Computed values

| formula | case | method | remark | result |
|---|---|---|---|---|
| amorphous AlN network | one Kr atom, at the transition state in the bottleneck of one simulation cell, centered 1.99 Å from the nearest atom of the unperturbed glass, shortest contact Kr···Al 2.35 Å | r2SCAN+rVV10 | a learned potential made the glass; bonds of the glass change; a lower path may be missing | harmonic wavenumber of the guest with the glass held still (highest mode) 270 cm-1; harmonic wavenumber of the guest with the glass held still (2nd highest mode) 220 cm-1 |
| amorphous Al₃O₃N network | one H2 molecule, at the transition state in one cell's bottleneck window, ringed by 5 aluminum, 1 nitrogen and 4 oxygen atoms, centered 1.87 Å from the nearest atom of the unperturbed matrix, closest approach 2.02 Å between hydrogen and oxygen | r2SCAN+rVV10 | a learned potential made the glass; bonds of the glass change; for the intact gas, which may also react with the glass | harmonic wavenumber of the guest with the glass held still (highest mode) 4420 cm-1; harmonic wavenumber of the guest with the glass held still (2nd highest mode) 1000 cm-1; harmonic wavenumber of the guest with the glass held still (3rd highest mode) 770 cm-1; harmonic wavenumber of the guest with the glass held still (4th highest mode) 550 cm-1; harmonic wavenumber of the guest with the glass held still (5th highest mode) 440 cm-1 |
| amorphous TiO₂ network | one Ar atom, site of lowest insertion energy in one supercell, nearest atom of the unperturbed glass 2.34 Å from its center, tightest contact Ar–O 2.63 Å, thermal motion neglected | r2SCAN+rVV10 | a learned potential made the glass | harmonic wavenumber of the guest with the glass held still (highest mode) 220 cm-1; harmonic wavenumber of the guest with the glass held still (2nd highest mode) 180 cm-1; harmonic wavenumber of the guest with the glass held still (3rd highest mode) 140 cm-1 |
| Si₄₀O₄₀N₁₈C₁₀H₁₄ model of amorphous SiOCN with 11 at.% hydrogen | one N2 molecule, site of lowest insertion energy in one supercell, nearest atom of the unperturbed glass 3.18 Å from its center, tightest contact N–H 2.84 Å, thermal motion neglected | r2SCAN+rVV10 | the glass is a bond-switching model; for the intact gas, which may also react with the glass | harmonic wavenumber of the guest with the glass held still (highest mode) 2500 cm-1; harmonic wavenumber of the guest with the glass held still (2nd highest mode) 90 cm-1; harmonic wavenumber of the guest with the glass held still (3rd highest mode) 70 cm-1; harmonic wavenumber of the guest with the glass held still (4th highest mode) 70 cm-1; harmonic wavenumber of the guest with the glass held still (5th highest mode) 50 cm-1 |
| amorphous HfAl₂O₅ network | one He atom, site of lowest insertion energy in one supercell, nearest atom of the unperturbed glass 2.24 Å from its center, tightest contact He–O 2.31 Å, thermal motion neglected | r2SCAN+rVV10 | a learned potential made the glass | harmonic wavenumber of the guest with the glass held still (highest mode) 430 cm-1; harmonic wavenumber of the guest with the glass held still (2nd highest mode) 330 cm-1; harmonic wavenumber of the guest with the glass held still (3rd highest mode) 290 cm-1 |
| low-density amorphous form of SiO₂ | one HCl molecule, guest at the saddle point in one glass model's migration bottleneck, inside a ring with 8 Si and 8 O members, centred 2.35 Å from the nearest atom before gas insertion, tightest contact H to O 1.83 Å | r2SCAN+rVV10 | the glass is a bond-switching model; the top is approximate, as no saddle converged | harmonic wavenumber of the guest with the glass held still (highest mode) 2730 cm-1; harmonic wavenumber of the guest with the glass held still (2nd highest mode) 580 cm-1; harmonic wavenumber of the guest with the glass held still (3rd highest mode) 360 cm-1; harmonic wavenumber of the guest with the glass held still (4th highest mode) 220 cm-1; harmonic wavenumber of the guest with the glass held still (5th highest mode) 160 cm-1 |
| hydrogenated amorphous silicon carbide (a-SiC:H, 42 at.% H, Si₄₀C₄₄H₆₀ cell) | one Ar atom, at the transition state in the bottleneck of one simulation cell, centered 1.51 Å from the nearest atom of the unperturbed glass, shortest contact Ar···H 2.16 Å | r2SCAN+rVV10 | the glass is a bond-switching model | harmonic wavenumber of the guest with the glass held still (highest mode) 230 cm-1; harmonic wavenumber of the guest with the glass held still (2nd highest mode) 140 cm-1 |
| PSG with a 1:8 P:Si atomic ratio (modeled as Si₃₂P₄O₇₄) | one CH4 molecule, site of lowest insertion energy in one supercell, nearest atom of the unperturbed glass 2.77 Å from its center, tightest contact H–O 2.48 Å, thermal motion neglected | r2SCAN+rVV10 | the glass is a bond-switching model | harmonic wavenumber of the guest with the glass held still (7th highest mode) 1340 cm-1; harmonic wavenumber of the guest with the glass held still (8th highest mode) 1320 cm-1; harmonic wavenumber of the guest with the glass held still (9th highest mode) 1300 cm-1; harmonic wavenumber of the guest with the glass held still (10th highest mode) 350 cm-1; harmonic wavenumber of the guest with the glass held still (11th highest mode) 310 cm-1; harmonic wavenumber of the guest with the glass held still (12th highest mode) 230 cm-1 |